Computed values

DFT-LDA predicts that Zn/Ge co-substituted GaN in the layered hexagonal phase, kept flat, with cation-site fractions of 4.17% and 4.17%, respectively (stress-free, Ga44Zn2Ge2N48 SQS supercell, one configuration) (remark: not checked against measurements) has an energy relative to the wurtzite phase of 475.3 meV per formula unit.
r2SCAN meta-GGA predicts that the complex formed by an O vacancy and a H interstitial in zircon (ZrSiO4) (charge -3, atom: O with 1 Si at 1.58 Å and 1 Zr at 2.00 Å, 4.3 Å from the defect) has a Bader charge of O (ground state) of -1.48 e and a change in the Bader charge of O (from the perfect crystal) of 0.00 e.
r2SCAN on HSE06 geometries predicts that the complex formed by Li incorporated on the Mg sublattice and a Mg vacancy in cubic MgO (space group Fm-3m) (charge 0, spin 1/2, about C2v symmetry, nucleus: Li with 6 O at 1.90 to 2.23 Å, part of the defect, 2.07 Å from the atom with the most spin) has an isotropic ⁷Li hyperfine coupling a of -5.71 MHz, an axial ⁷Li hyperfine coupling b (A∥ = a + 2b) of 2.53 MHz, a quadrupole coupling eQVzz/h of ⁷Li of 0.14 MHz and a net spin on the atom (in its Voronoi cell) of 0.006 electrons.
LAK on r2SCAN geometries predicts that an O atom (neighbours Ga at 1.83 Å (which has 4 O), Ga at 1.87 Å (3 O), Ga at 1.95 Å (5 O); 3.24 Å from the defect) at an O vacancy holding one H (charge 0; as H on metal; the missing O was bonded to 3 Ga; nearest metals Ga at 1.9 Å, Ga at 1.9 Å, Ga at 2.5 Å, Ga at 3.3 Å and Ga at 3.5 Å) in a-InGaO (In:Ga = 1:5) (remark: not checked against measurements; a learned potential made the glass; this form is never the stable one in HSE06) has an isotropic ¹⁷O hyperfine coupling of -58.5 MHz, a principal ¹⁷O hyperfine value (smallest in size) of -49.4 MHz, a principal ¹⁷O hyperfine value (middle in size) of -49.7 MHz and a principal ¹⁷O hyperfine value (largest in size) of -76.4 MHz.